DFT results

LAK on r2SCAN geometries run on a-InGaZnO₄ obtained at a quenching rate of 270 K ps⁻¹, In atom (bonded to 5 O; to 6 O without the defect; 2.37 Å from the defect) at an O vacancy (charge +2; the missing O was bonded to 1 In, 1 Ga and 2 Zn; nearest metals In at 2.4 Å, Zn at 2.4 Å, Ga at 2.6 Å, Zn at 3.0 Å and Zn at 3.2 Å) (remark: such values missed their lab check, which had only other elements; a learned potential made the glass) finished: ¹¹⁵In nuclear quadrupole coupling constant (C_Q) = 319 MHz
transition-state theory on r2SCAN+rVV10 run on bare copper(111), reaction Hf(NEtMe)4 → Hf(NEtMe)3* + NEtMe* (Hf(NEtMe)4 = tetrakis(ethylmethylamido)hafnium) at a full inhibitor layer of acetylacetone (enol) (bound by Hacac → C5H7O2* + ½ H2; 2.7 per nm²), supercell area 1.48 nm², p_gas = 10 Pa (remark: not checked against measurements; a product has no bond to the surface, and might desorb; from a constrained structure, not a true saddle; includes a rearrangement of the surface; the inhibitors move aside, over an unknown barrier; the top may be a constrained point on the way into the layer; with estimated vibrations) finished: common logarithm of the rate coefficient for the reverse process (per second) at 250 °C = -2.2
RPBE//rev-vdW-DF2 run on CH₂C(C)CH adsorbed on O-precovered Ru(0001) with 3.9 O atoms per nm², lateral cell area: 1.02 nm² (remark: the same calculation in rev-vdW-DF2 missed its lab check on clean surfaces) finished: ΔEf [CH₄(g)/H₂(g) reference] = 6.19 eV, E_ads − E_ads(clean surface), positive if weaker = 0.78 eV
r2SCAN+rVV10 run on NH₃ on AlN(101̄0) where each outermost Al holds one NH₂ and each outermost N holds one H, adsorbed without dissociation, 1.08/nm² finished: q_ads (Bader, net) = -0.01 e, change in vacuum level on adsorption = -0.14 eV
r²SCAN run on H at an interstitial site in amorphous In-Ga-Zn oxide (In:Ga:Zn = 3:1:2 at. ratio), EF at the CBM, referenced to ½H₂ (remark: a learned potential made the glass; not checked against measurements) finished: formation energy spread (1σ) over sites at charge +1 = 0.21 eV, RMS deviation of the formation energy from its site average (q = -1, q = -1 limited to hydride configurations) = 0.34 eV
optB88-vdW//rev-vdW-DF2 run on CHCHCH(a) → CHCHC(a) + H(a) on the Si-terminated (111) face of TiSi₂, Strukturbericht C54 (remark: not checked against measurements) finished: ΔE_rxn (species adsorbed separately) = 0.45 eV
PW6B95-D3(BJ)//ωB97X-D3(BJ) run on gas-phase reaction RuO4 + HOSiH2OSiH2OH → RuO3(OSiH2OSiH2OH)(OH), second reactant: a molecular model of a pair of neighbouring silanols; surface modeled: silica (remark: not checked against measurements; a proton relay through the neighboring OH wasn't searched, and can be far lower) finished: enthalpic barrier at 298 K from infinitely separated reactants along the singlet reaction path = 104.8 kJ mol⁻¹
transition-state theory on HSE06-D3(BJ)//r2SCAN+rVV10 run on amorphous SiO₂ with 4.1 OH/nm², reaction Mo(CO)6 → Mo(CO)5* + CO at a full inhibitor layer of HCOOH (bound by HCOOH + OH* → CHO2* + H2O; 4.1 per nm²), supercell area 1.45 nm², p_gas = 10 Pa (remark: not checked against measurements; an unconfirmed saddle; one patch of a glass that a learned potential made; the slab has a lower form; with estimated vibrations) finished: decadic logarithm of the rate coefficient in s⁻¹ for reaction out of the adsorbed state at 250 °C = -0.9
one-shot HSE06 on r2SCAN+rVV10 orbitals and geometries run on t-HfO₂ (001) slab in vacuum (P42/nmc, 6 cation layers), indices for (a, b, c) = (3.6, 3.6, 5.2) Å, 2 NH₃(ads) per 25 Å² on each side (remark: not checked against measurements) finished: ΔE_bulk of the parent phase relative to the m-phase (P21/c) = 155.5 meV per cation
r2SCAN+rVV10 run on Mo(110)-(2×1) with 0.5 ML of O in threefold hollow sites, surface Mo atom (bonded to O, H and 10 Mo; 1.2 Å below the adsorbate-free surface's top heavy atom; one of 5 alike) beside reacted trisilylamine (split into H6NSi3 (on Mo and O) and 3 × H (on Mo)), 0.89 nm⁻² coverage (remark: other products may be lower) finished: molybdenum–oxygen bond length = 2.03 angstrom, molybdenum–hydrogen bond length = 2.07 angstrom, length of the shortest molybdenum–molybdenum bond = 2.62 angstrom, Mo-Mo bond length (max) = 3.23 angstrom
r²SCAN run on MgO, Sr substitutional on Mg (Sr(Mg)), zero net charge finished: Sr off-centering distance d_off = 0.00 angstrom
HSE06 ΔSCF on r2SCAN geometries run on amorphous In-Zn oxide (In:Zn = 1:1), Zn atom (neighbours O at 1.96, 1.98 and 2.15 Å; H at 1.61 Å; nearest metal Zn at 2.89 Å; 1.61 Å from the defect) at an O vacancy holding two H (charge 0; as two H on metals; the missing O was bonded to 2 In and 1 Zn; nearest metals Zn at 1.9 Å, In at 2.0 Å, In at 2.1 Å, In at 3.1 Å and In at 3.4 Å) (remark: not checked against measurements; a learned potential made the glass; includes a lasting rearrangement of the glass) finished: Zn 2p core-level binding energy shift relative to the Zn average in the defect-free film = 0.29 eV
rev-vdW-DF2//r2SCAN+rVV10 run on Si(110) surface with all other surface sites capped by H, reaction BCl3(g) → BCl2* + Cl* (dissociative adsorption) at two bonded surface atoms (bare Si and bare Si), lateral cell area of 1.25 nm² (remark: r2SCAN+rVV10 missed its lab check on barriers; a barrierless path may exist) finished: surface reaction barrier from the adsorbed reactant, E_act = 0.03 eV, apparent activation energy (TS relative to the separated reactants) = -0.32 eV, activation energy for the back reaction = 1.79 eV, max(Ej − Ei) over all states i and later states j of the reaction path = 0.03 eV
r2SCAN + Boltzmann transport with a constant relaxation time run on Mo₅Ge₃ (I4/mcm, No. 140), r2SCAN-relaxed structure (remark: this method missed its lab check on Hall coefficients for a constant mean free path) finished: ordinary Hall coefficient R0 at 295 K in a weak field parallel to a (negative for electron-like carriers) = -3.63 ×10⁻¹⁰ m³/C, 295 K low-field ordinary Hall coefficient (B along c, electrons negative, holes positive) = 2.80 ×10⁻¹⁰ m³/C, orientation-averaged normal Hall coefficient at 295 K (low field, negative for n-type conduction) = -1.49 ×10⁻¹⁰ m³/C
r2SCAN on PBEsol geometries run on non-crystalline Ti₅₄B₃₆N₁₀, quenched from the melt (remark: some light atoms bonded to each other; a learned potential made the glass) finished: Ti share of the Fermi-level PDOS (approx.) = 93 %, B share of the Fermi-level PDOS (approx.) = 6 %, N share of the Fermi-level PDOS (approx.) = 1 %
r²SCAN run on hafnon (HfSiO₄), B substitutional on Hf (B(Hf)) finished: Bader charge of the B atom in charge state +3 = 2.45 e, Bader charge of the B atom in charge state +2 = 2.45 e, Bader charge of the B atom in charge state -1 = 2.45 e